Calculated properties

At the detailed balance with unit sticking on optB88-vdW//rev-vdW-DF2 level, AlH2I on Mo(110) (remark: the same calculation in rev-vdW-DF2 missed its lab check on binding energies; a bond is so stretched that an adsorbate may be little more than its pieces) shows a log₁₀ of the desorption rate coefficient in s⁻¹ at 200 °C of -21.1, a log₁₀ of the desorption rate coefficient in s⁻¹ at 300 °C of -14.5 and a log₁₀ of the desorption rate coefficient in s⁻¹ at 400 °C of -10.0. At the detailed balance with unit sticking on r2SCAN+rVV10//rev-vdW-DF2 level, HCOOH adsorbed on Ru(10-11) (remark: the same calculation in rev-vdW-DF2 missed its lab check on binding energies) shows a log₁₀ of the desorption rate coefficient in s⁻¹ at 200 °C of 3.8, a log₁₀ of the desorption rate coefficient in s⁻¹ at 300 °C of 6.3 and a log₁₀ of the desorption rate coefficient in s⁻¹ at 400 °C of 8.0. At the detailed balance with unit sticking on optB88-vdW//rev-vdW-DF2 level, CO on the Mo/Si-terminated (110) surface of tetragonal MoSi2 (remark: the same calculation in rev-vdW-DF2 missed its lab check on binding energies) shows a log₁₀ of the desorption rate coefficient in s⁻¹ at 200 °C of -4.9, a log₁₀ of the desorption rate coefficient in s⁻¹ at 300 °C of -1.3 and a log₁₀ of the desorption rate coefficient in s⁻¹ at 400 °C of 1.1.